Computed values

We ran HSE06 on Co substituting for Fe in a sheet of YFeF6 (25% Co) and found that its ionization energy is 10.31 eV.